Simulation summary

According to r²SCAN+U shifted to the HSE06 gap, Cu2Ti3SbP6O24 (R3) has a RI (long-wavelength limit) of 2.00, an ε∞ of 3.98, a n at 589 nm of 2.06, a long-wavelength refractive-index anisotropy of 0.297, an optical birefringence at 589 nm of 0.564 and a direct absorption edge (α = 1 μm⁻¹) of 1.34 eV.
According to r2SCAN, PdHfSb (Pnma) has an EFG Vzz (Hf) of -14.5 ×10²¹ V/m², a quadrupole asymmetry parameter for hafnium of 0.39, a Hf quadrupolar coupling constant CQ (absolute value) of 1180 MHz, a highest NQR transition frequency for Hf of 249 MHz, an EFG Vzz (Pd) of -2.43 ×10²¹ V/m² and a quadrupole asymmetry parameter for palladium of 0.20.